At the DFT-PBEsol level, O migration along the coincidence-lattice interface of Ir(111) with Si-terminated 3C-SiC(111) (4:3 coincidence cell, rotation angle 30°, SiC strained by 1.9% and 1.9%) (remark: the same calculation in r2SCAN missed its lab check; an idealized interface) shows a segregation energy from the energetically most favorable site in bulk iridium (negative if exothermic) of -2.57 eV.
According to DFT-r2SCAN, B at the Σ9 (114)[1-10] symmetric tilt grain boundary in fcc Ir (0.8 solute atoms per nm²) (remark: this method missed its lab check; a lower structure may exist) has a min. E$_{seg}$, E(most stable segregation site) − E(most stable site in bulk Ir) of -1.68 eV.
According to RPBE+D4, N diffusion along the coincidence interface of Ir(111) with two sheets of graphene (matched at 13:16 surface cells, rotated by 13.9°, graphene strained by -0.5% and -0.5%) (remark: the same calculation in r2SCAN missed its lab check; an idealized interface) has a segregation energy from the energetically most favorable site in bulk iridium (negative if exothermic) of -3.23 eV.
According to DFT-PBEsol, diffusive transport of tantalum along the Ir(111)/TiN(111) coincidence interface (TiN terminated by Ti) (16:13 coincidence cell, rotation angle 13.9°, TiN strained by 0.8% and 0.8%) (remark: the same calculation in r2SCAN missed its lab check; an idealized interface; metastable, as the host can rebuild around the defect) has a segregation energy from the energetically most favorable site in bulk iridium (negative if exothermic) of 0.14 eV.
At the DFT-PBEsol level, Th diffusion along the coincidence interface of Ir(111) with bcc Ta(110) (6:5 interface supercell, azimuthal rotation 19.5°, misfit strain of 0.8% and -1.3% taken up by Ta) (remark: the same calculation in r2SCAN missed its lab check; an idealized interface) shows a segregation energy from the energetically most favorable site in bulk iridium (negative if exothermic) of -0.73 eV.